First-principles data

formula; system; method; result
gas-phase addition of CH4 to MoO2Br2 to form Mo(CH3O)(OH)Br2; -; ωB97X-D3(BJ); "H···C separation in the product after cleavage of this bond 4.69 Å; Mayer bond order between the formerly bonded H and C atoms in the product 0.00; product H-O bond length (bond formed by the reaction) 0.97 Å; Mayer bond order of the product's new hydrogen–oxygen bond 0.93; product C-O bond length (bond formed by the reaction) 1.42 Å; Mayer bond order of the product's new carbon–oxygen bond 0.86"
transition state of the gas-phase silylation Rh(CH2CHCHCH2)Cp + SiH4 → Rh(CH2CHCHCH2)(SiH3) + CpH; on the singlet surface; ωB97X-D3(BJ); "r_H–C (forming bond) 1.58 Å; Mayer bond order of the forming H-C bond 0.35"
the transition state of the gas-phase protolysis Ni(CH2CHCH2)Cp + N2H4 → Ni(NH2NH)Cp + CH3CHCH2; singlet path; ωB97X-D3(BJ); "r_H–C (forming bond) 1.33 Å; Mayer bond order of the forming H-C bond 0.61"
transition state of the gas-phase protolysis Pt(MeCp)(CH3)3 + N2H4 → Pt(NH2NH)(MeCp)(CH3)2 + CH4; on the singlet surface; ωB97X-D3(BJ); "r_H–C (forming bond) 1.40 Å; Mayer bond order of the forming H-C bond 0.49"